r²SCAN+D3(BJ)-ATM predicts that cubic ordered Mg0.75Zn0.25Te (#215) (remark: without LO-TO splitting) has a top optical phonon of 280 cm⁻¹.